Simulation summary

r2SCAN ΔSCF run on zinc-blende GaP (space group F-43m), N on P's site next to interstitial H, charge -1, atom: Ga with 1 H at 1.78 Å, 1 N at 2.08 Å and 3 P at 2.41 to 2.55 Å, 1.8 Å from the defect (remark: such values missed their lab check, which had only other elements; one k-point can split like atoms by about 0.3 eV) finished: Ga 2p core-level shift relative to the perfect crystal = -0.41 eV, initial-state component of the gallium 2p XPS chemical shift, referenced to the defect-free host = -0.55 eV, final-state contribution to the Ga 2p core-level shift relative to the perfect crystal = 0.14 eV